First-principles data

| Formula | Symmetry | Case | Theory | Result |
|---|---|---|---|---|
| PtRb2S2 | Immm, no. 71 | +3% biaxial strain in the (001) plane | DFT (PBE) | longest distance from S to its first shell of neighbours 2.426 Å; strain normal to the (001) plane -1.359 % |
| ordered Mo0.5W0.5S2 | C2/m, no. 12 | +1% biaxial strain in the (100) plane | PBE+D3(BJ) | longest distance from S to its first shell of neighbours 2.414 Å; strain normal to the (100) plane -0.321 % |
| Pt2S2SeTe | Cm, no. 8 | -1% uniaxial strain along [010] | PBE+D3(BJ) | longest distance from S to its first shell of neighbours 2.491 Å; mean transverse strain 0.425 % |
| CoBaSO | Cmcm, no. 63 | +1.5% uniaxial strain along [010] | DFT (PBEsol) | longest distance from S to its first shell of neighbours 2.263 Å; mean transverse strain -0.504 % |
| ordered GeS0.25Se0.75 | Pm, no. 6 | +1% biaxial strain in the (001) plane | rev-vdW-DF2 | longest distance from S to its first shell of neighbours 2.516 Å; strain normal to the (001) plane -0.413 % |
| PbAs2S4 | Pnma, no. 62 | at 2 GPa | DFT (PBE) | longest distance from S to its first shell of neighbours 2.522 Å; change in volume -7.365 % |
| laffittite (HgAgAsS3) | - | -3% biaxial strain in the (001) plane | DFT (r2SCAN) | longest distance from S to its first shell of neighbours 2.984 Å; strain normal to the (001) plane 3.826 % |
| ZrWMo2S8 | Pmm2 | - | PBE+D3(BJ) | longest distance from S to its first shell of neighbours 2.557 Å |
| Cd3STe2 | Cm, no. 8 | -2.4% biaxial strain in the (001) plane | DFT (r2SCAN) | longest distance from S to its first shell of neighbours 2.600 Å; strain normal to the (001) plane 2.338 % |
| CuSrOS | Pm, no. 6 | -1% uniaxial strain along [100] | DFT-LDA | longest distance from S to its first shell of neighbours 2.573 Å; mean transverse strain 0.397 % |
| W2S3Te | Imm2 | -0.8% biaxial strain in the (010) plane | PBE+D3(BJ) | longest distance from S to its first shell of neighbours 2.419 Å; strain normal to the (010) plane 0.305 % |
| TlCsP2S6 | Imm2, no. 44 | +2.4% biaxial strain in the (100) plane | DFT (PBEsol) | longest distance from S to its first shell of neighbours 2.152 Å; strain normal to the (100) plane -0.516 % |